α-gallium sesquioxide (space group R$\bar{3}$c, #167), +1% [0001] uniaxial strain
functional: GFN1-xTB (tight binding)
energy relative to the unstrained cell: 0.582 meV/atom
uniaxial stress, positive in tension: 1.789 GPa

monoclinic Ru$_{2}$GeSi (space group P2$_{1}$, #4), ε = +1.5% along [010], all other strain components zero
functional: PBE
energy relative to the unstrained cell: 2.479 meV/atom
uniaxial stress, positive in tension: 3.699 GPa

RbN2 (space group I4/mmm), +1.5% biaxial strain in the (100) plane, other dimensions held
functional: PET-OMat-S (machine-learned potential)
energy relative to the unstrained cell: 1.864 meV/atom
mean in-plane stress, positive in tension: 0.802 GPa

goethite (HFeO$_{2}$), (001) in-plane biaxial strain of +0.75%
functional: CHGNet 0.3.0 (machine-learned potential)
remark: not the ground state
energy relative to the unstrained cell: 0.622 meV/atom
mean in-plane stress, positive in tension: 1.377 GPa

rock-salt silver monochloride (space group Fm$\bar{3}$m, #225), +1.5% [001] uniaxial strain
functional: PET-MAD-S 1.6 (machine-learned potential)
energy relative to the unstrained cell: 0.720 meV/atom
uniaxial stress, positive in tension: 0.651 GPa

orthorhombic AlB$_{2}$N$_{3}$ (space group Cmc2$_{1}$, #36), (010) in-plane biaxial strain of -0.8%
functional: PBE
energy relative to the unstrained cell: 1.724 meV/atom
mean in-plane stress, positive in tension: -4.471 GPa

orthorhombic W$_{3}$MoSe$_{8}$ (space group Pmm2, #25), +2% biaxial strain parallel to (010), zero out-of-plane strain
functional: GFN1-xTB (tight binding)
energy relative to the unstrained cell: 8.966 meV/atom
mean in-plane stress, positive in tension: 3.591 GPa

rhombohedral Zr$_{5}$Al$_{2}$C$_{3}$ (space group R$\bar{3}$m, #166), (11$\bar{2}$0) in-plane biaxial strain of +1.6%
functional: PET-MAD-S 1.6 (machine-learned potential)
energy relative to the unstrained cell: 7.487 meV/atom
mean in-plane stress, positive in tension: 4.445 GPa

monoclinic Ta$_{8}$CN$_{7}$ (space group Pm, #6), +3% [100] uniaxial strain
functional: PET-MAD-S 1.6 (machine-learned potential)
energy relative to the unstrained cell: 14.66 meV/atom
uniaxial stress, positive in tension: 6.362 GPa

trigonal Sn$_{2}$S$_{3}$Se (space group P3m1, #156), -3.6% biaxial strain parallel to (0001), zero out-of-plane strain
functional: PBE+D3(BJ)
energy relative to the unstrained cell: 31.57 meV/atom
mean in-plane stress, positive in tension: -6.439 GPa

orthorhombic La$_{2}$FeNiGa$_{4}$ (space group Amm2, #38), (001) in-plane biaxial strain of +3.6%
functional: PET-OMat-S (machine-learned potential)
energy relative to the unstrained cell: 19.38 meV/atom
mean in-plane stress, positive in tension: 4.141 GPa

orthorhombic calcium magnesium silicide (space group Pnma, #62), (001) in-plane biaxial strain of -0.75%
functional: PET-MAD-S 1.6 (machine-learned potential)
energy relative to the unstrained cell: 0.904 meV/atom
mean in-plane stress, positive in tension: -0.857 GPa

perovskite-type LaRh$_{3}$B, ε = +2.25% along [001], all other strain components zero
functional: MACE-MPA-0 (machine-learned potential)
energy relative to the unstrained cell: 5.820 meV/atom
uniaxial stress, positive in tension: 5.121 GPa

rhombohedral Mg$_{2}$GeSiO$_{6}$ (space group R3, #146), (0001) in-plane biaxial strain of -2%
functional: PBEsol
remark: doubtful
energy relative to the unstrained cell: 12.00 meV/atom

tetragonal WMoO$_{6}$ (space group P4cc, #103), (001) in-plane biaxial strain of -2.4%
functional: PBEsol
remark: doubtful
energy relative to the unstrained cell: 8.121 meV/atom

hexagonal In$_{4}$O$_{4}$SeS (space group P$\bar{6}$m2, #187), +1% biaxial strain parallel to (0001), zero out-of-plane strain
functional: LDA
energy relative to the unstrained cell: 2.485 meV/atom
mean in-plane stress, positive in tension: 2.908 GPa